Computed values

rev-vdW-DF2 run on (101)-oriented alpha-cristobalite SiO₂ with 4.9 Q3 Si-OH surface sites per nm², band of the O-H stretch of OH bonded to Si (the higher in wavenumber of 2 such; one mode per cell) at the reacting site after the step O-Hf(C5H5)(NMe2)2* → O-HfH(C5H5)(NMe2)* + MeN=CH2 (earlier: HfCp(NMe2)3 binds at O-H and loses NMe2 as HNMe2), supercell cross-section 1.6 nm² (remark: such values missed their lab check in r2SCAN+rVV10; the product may have lower forms) finished: harmonic normal-mode frequency = 3419 cm^-1
HSE06-D3(BJ)//r²SCAN+rVV10 run on (0001) surface of β-Si₃N₄ terminated by NH₂ (6.0 nm⁻²) and NH (6.0 nm⁻²), etch step (*N)2(*NH)Si(OH) + HF(g) → (*N)(*NH)SiF(OH) + *NH (HF breaking the Si-N back bond (to *N)), supercell cross-section 1.50 nm² finished: theoretical band gap of the thin slab before the reaction step, including surface states = 4.36 eV, slab HOMO energy vs. vacuum before the reaction step = -5.10 eV, vacuum-referenced lowest unoccupied eigenvalue of the slab prior to the step = -0.75 eV, theoretical thin-slab energy gap with the products still on the surface, taking surface states into account = 4.25 eV
r²SCAN on r²SCAN+rVV10 geometries run on uncovered (110) face of tungsten, N atom (bonded to N, and to 3 W of the surface; one of 2 alike) of intact adsorbed N2, 0.88 nm⁻² coverage finished: net Bader charge of the nitrogen atom in the ground state = -0.81 e, atoms-in-molecules (AIM) charge on N with the core vacancy present and its charge counted = -0.89 e, core-hole-induced increase in the adsorbate's Bader electron count (overestimates CT) = 0.91
RPBE//rev-vdW-DF2 run on the reaction Ir(MeCp)(chd)(g) + 3/4 HCHO(g) → Ir(s) + cyclo[C(CH2)CHCHCHCH](g) + C6H6(g) + 3/4 CH4(g) + 3/4 H2O(g), chd: 1,3-cyclohexadiene (remark: this method missed its lab check, putting depositions too far uphill) finished: ΔEel for the reaction = -1.36 eV, Gibbs free energy change at 200 °C for gaseous reactants and products each at 1 bar = -2.73 eV, Gibbs free energy change at 300 °C for gaseous reactants and products each at 1 bar = -2.99 eV, Gibbs free energy change at 400 °C for gaseous reactants and products each at 1 bar = -3.26 eV
CCSD(T)//ωB97X-D3(BJ) run on removal of O₂CH from gaseous Sr(O₂CH)₂ to leave Sr(O₂CH) (remark: not checked against measurements) finished: bond dissociation energy at 0 K = 5.74 eV
harmonic transition-state theory on optB88-vdW//rev-vdW-DF2 run on reaction MoH2Cp2* + O* → MoH2(Cp)* + cyclo[CH(O)CHCHCHCH]* on Mo(110) precovered with 11.4 O per nm², cell cross-section 1.75 nm^2 (remark: the same calculation in rev-vdW-DF2 missed its lab check on clean surfaces' barriers; the layer rearranges into a lower form than its reference; the layer has a lower arrangement that the search missed; the barrier may be far too high, as the path may not begin at the reactant's lowest pose; the barrier may be too low, as DFT didn't follow the whole path; DFT didn't follow the whole path; may be too fast, as any rise to the separated fragments isn't counted) finished: log10 k_fwd (s⁻¹ per site, unit coverages) at 200 °C = -2.8, log10 k_fwd (s⁻¹ per site, unit coverages) at 300 °C = 0.1, log10 k_fwd (s⁻¹ per site, unit coverages) at 400 °C = 2.1
r2SCAN meta-GGA run on a-InGaZnO₄ cooled at a rate of 3 × 10¹² K/s, O atom (bonded to 1 In and 2 Ga; to 2 In and 1 Ga without the defect; 2.90 Å from the defect) at an O vacancy holding one H (charge +1; as H on metal; the missing O was bonded to 1 Ga and 2 Zn; nearest metals Ga at 1.5 Å, Zn at 2.0 Å, Zn at 2.6 Å, Ga at 2.9 Å and Ga at 2.9 Å) (remark: not checked against measurements; a learned potential made the glass; includes a lasting rearrangement of the glass; without the cell's charged background, about 0.2 eV higher per unit of positive charge; with the core hole its sign may differ) finished: initial-state contribution to the O 1s binding energy shift from the average over O atoms in the defect-free film = -0.24 eV, initial-state oxygen 1s core-electron binding energy minus that of the same atom without the defect = 0.25 eV
PW6B95-D3(BJ)//ωB97X-D3(BJ) run on pre-reactive complex for the oxidative addition reaction Mo(CO)₅ + H₂O → MoH(OH)(CO)₅ in the gas phase, spin-zero state (remark: not checked against measurements) finished: 298 K enthalpy referenced to the isolated reactants = -72.8 kJ mol⁻¹
optB88-vdW//r²SCAN+rVV10 run on clean (0001) facet of Ru, tricarbonyl(trimethylenemethane)ruthenium adsorbed on a full inhibitor layer of pyridine (bound by pyridine → pyridine*; 2.5 per nm²), less one molecule per cell,, simulation cell cross-section 1.57 nm² (remark: not checked against measurements) finished: energy change on adsorption of the intact molecule (negative if bound) = -2.28 eV
optB88-vdW//rev-vdW-DF2 run on Rh–ligand bond breaking in Rh(CH₃CH(CH₂)CH₃)F₃* to produce RhF₃* + CH₃CH(CH₂)CH₃* on the Al/Rh-terminated RhAl(110) slab (remark: the same calculation in rev-vdW-DF2 missed its lab check; an earlier saddle may be higher; the top lies below the separated reactants or products) finished: energy barrier for the surface reaction from the adsorbed initial state = 1.18 eV
DFT (PBEsol) run on hydroxylated wurtzite ZnO(0001) (5.6 bridging OH/nm²), band of the bend of OH bonded to three Zn (the lower in wavenumber of 2 such; one mode per cell) at the reacting site after the step O-H* + SiMe3(NMe2) → O-SiMe3* + HNMe2, supercell cross-section 1.1 nm² (remark: such values missed their lab check in r2SCAN+rVV10; the slab has an unscreened polarization field; the product may have lower forms) finished: harmonic normal-mode frequency = 525 cm^-1
scalar-relativistic PBE0 run on isolated neutral V–Nb atom pair, unrestricted formalism, lowest electronic state obtained (remark: unlike r2SCAN's) finished: net number of unpaired electrons at 1.8 Å = 2
r2SCAN meta-GGA run on corundum (Al₂O₃), Coᵢ, spin state with total moment 0 μB for defect charge -1 and 1 μB for defect charge -2 (remark: a lower electronic state was found; one vibration describes it poorly; one charge would lose its carrier to a band; such values missed their lab check) finished: Huang-Rhys parameter for charge state -1, from the relaxed geometry of charge state -2 = 92, effective mode energy in charge state -1, one-dimensional -1/-2 configuration coordinate = 34 meV, effective mode energy in charge state -2, one-dimensional -1/-2 configuration coordinate = 38 meV, emission FWHM at 0 K for hole capture in charge state -2 = 0.56 eV
r²SCAN+rVV10 run on Si(111):H (1 H per top Si), etch step (*Si)GeH(OH)2 + HF(g) + H2O(g) → *SiH + GeHF(OH)2(g) + H2O(g) (HF breaking the last Ge-Si back bond, with H2O as the proton's relay), supercell cross-section 1.15 nm² (remark: its k-points omit Γ, so the gap may be too wide) finished: slab HOMO energy vs. vacuum before the reaction step = -5.11 eV, vacuum-referenced lowest unoccupied eigenvalue of the slab prior to the step = -3.68 eV, top of the slab's occupied states relative to vacuum at the end of the step, with any evolved gas removed = -5.05 eV, vacuum-aligned lowest unoccupied level of the product slab, free of gaseous products = -3.62 eV
ωB97M-V/SMD//B3LYP-D4 run on cleavage of the Ge–O bond by aqueous HF₂⁻ in the Ge(OH)₂F-OGe(OH)₃ cluster model of GeO₂, 3 additional explicit water molecules, 1 M etchant, associative pathway, not the lowest path found (remark: this method missed its lab check) finished: Gibbs free energy barrier at 25 °C (largest rise from the reactants or any preceding minimum) = 42.2 kJ mol⁻¹
r²SCAN + Boltzmann transport with a constant mean free path run on tetragonal PdO (P42/mmc), r2SCAN structure (remark: this method missed its lab check; it has a gap, or nearly one, in some functional, so may be no metal; the mean Hall coefficient's sign depends on the scattering that is assumed; the bands' parts of the mean Hall coefficient nearly cancel, so unequal scattering could change even its sign) finished: weak-field ordinary Hall coefficient at 295 K with the magnetic field along the a axis = -6.29 ×10⁻¹⁰ m³/C, low-field ordinary Hall coefficient RH at 295 K for B ∥ c = 16.9 ×10⁻¹⁰ m³/C, ordinary ⟨RH⟩ (295 K, B → 0, orientation average) = 1.46 ×10⁻¹⁰ m³/C